First-principles data

CH14CoN11O7 (I41md) | r2SCAN+rVV10 | valence-band separation E_v1 − E_v2 0.00 eV
MoNi4Pt4 (I4/mmm) | DFT-r2SCAN | NN Ni–Ni separation 2.57 Å | NN Pt–Pt separation 2.66 Å | nearest-neighbour Mo–Pt distance 2.67 Å
Ni₅ZnGa₂ intermetallic (Cmmm, no. 65) | DFT-r2SCAN | CIE L* 82 | CIE 1976 a* coordinate 0.00 | CIE 1976 b* coordinate 11 | chroma (C*_ab) 11
Rb₃SrNi₂F₉ (rubidium strontium nickel fluoride) (P-3m1, no. 164) | r2SCAN+U shifted to the HSE06 gap | direct absorption onset at α = 1 μm⁻¹ 6.78 eV | calculated E_onset − E_g 0.29 eV | direct absorption onset at α = 10 μm⁻¹ 6.83 eV | direct-transition absorption coefficient α(589 nm) 0.00 per μm | photovoltaic efficiency limit of a 0.5 μm film from direct optical transitions 0.0 %
Sc₄Ru₂ZnGa intermetallic (R-3m, no. 166) | DFT-r2SCAN | σ_abs/V for a small spherical nanoparticle in water at λ = 400–700 nm 14 μm²/μm³ | σ_abs/V for a small spherical nanoparticle in water at λ = 700–1350 nm 8.7 μm²/μm³
CoPtSbO6 (P42nm) | r2SCAN+U | main component V_zz of the EFG tensor at Co 19.6 ×10²¹ V/m² | electric field gradient asymmetry η at the cobalt nucleus 0.09 | size of the Co NMR quadrupolar coupling C_Q 199 MHz | highest nuclear quadrupole resonance frequency of cobalt 42.6 MHz | main component V_zz of the EFG tensor at Sb 5.79 ×10²¹ V/m² | electric field gradient asymmetry η at the antimony nucleus 0.64
B₂Co₂La₂N₃Y (I4/mmm, no. 139) | DFT-r2SCAN | formation energy from the elements -1.13 eV per atom
CsTl₂RhF₆ (cesium thallium rhodium fluoride) (P2₁/c, no. 14) | DFT-r2SCAN | main component V_zz of the EFG tensor at Cs -11.1 ×10²¹ V/m² | electric field gradient asymmetry η at the cesium nucleus 0.27 | size of the Cs NMR quadrupolar coupling C_Q 0.920 MHz | highest nuclear quadrupole resonance frequency of cesium 0.196 MHz | main component V_zz of the EFG tensor at Tl -4.96 ×10²¹ V/m² | electric field gradient asymmetry η at the thallium nucleus 0.31
Sc₄Ga₃Sn intermetallic (Pmm2, no. 25) | DFT-r2SCAN | plasma energy 3.09 eV | √⟨v_F²⟩ 3.08 ×10⁵ m/s | ρ_0 × λ 16.9 ×10⁻¹⁶ Ω m² | lowest free-carrier plasma energy 2.58 eV | largest intraband plasma frequency 3.89 eV | resistivity × MFP along the best axis 10.4 ×10⁻¹⁶ Ω m²
monoclinic FeGeU (P2₁/m, no. 11) | DFT-r2SCAN | average Bader volume of U 20.6 Å3 | average Bader volume of Fe 13.6 Å3 | average Bader volume of Ge 19.7 Å3
TiPd5Sb (P4/mmm) | DFT-r2SCAN | mean atoms-in-molecules (AIM) charge on Ti 1.60 e | mean atoms-in-molecules (AIM) charge on Pd -0.41 e | mean atoms-in-molecules (AIM) charge on Sb 0.46 e
CaMgPtGa₂ intermetallic (Imm2, no. 44) | DFT-r2SCAN | Re ε_r at 633 nm wavelength -8.4 | imaginary part of the dielectric function at 633 nm 16
C₁₂H₁₁N₃O₂ (P-1, no. 2) | r2SCAN+rVV10 | valence-band separation E_v1 − E_v2 0.00 eV
ordered Pd₃In₀.₅Al₀.₅ (P4/mmm, no. 123) | DFT-r2SCAN | mean atoms-in-molecules (AIM) charge on Pd -0.44 e | mean atoms-in-molecules (AIM) charge on In 0.84 e | mean atoms-in-molecules (AIM) charge on Al 1.77 e
MgZn₁₄Ga intermetallic (Amm2, no. 38) | DFT-r2SCAN | size of the Ga NMR quadrupolar coupling C_Q 33.9 MHz | highest nuclear quadrupole resonance frequency of gallium 18.4 MHz
MnRuRhAl intermetallic (F-43m, no. 216) | DFT-r2SCAN | reflectance at 450 nm 49 % | reflectance at 550 nm 53 % | reflectance at 633 nm 56 % | reflectance at 650 nm 57 %